detailed balance with unit sticking on rev-vdW-DF2 predicts that Al(iPr-amd)(C2H5)2 adsorbed on Al/Cu-terminated η2-CuAl(001) (axes b < c < a) (iPr-amd: N,N'-diisopropylacetamidinate) (remark: this method missed its lab check on binding energies; some starts fell apart, so it may be short-lived) has a log10(kd/s⁻¹) for desorption at 200 °C of 9.7, a log10(kd/s⁻¹) for desorption at 300 °C of 11.9 and a log10(kd/s⁻¹) for desorption at 400 °C of 13.5.

detailed balance with unit sticking on rev-vdW-DF2 gives AlH3(N(CH3)3) adsorbed on Al/Ru-terminated RuAl(110) (remark: this method missed its lab check on binding energies) a log10(kd/s⁻¹) for desorption at 200 °C of -21.8, a log10(kd/s⁻¹) for desorption at 300 °C of -15.1 and a log10(kd/s⁻¹) for desorption at 400 °C of -10.4.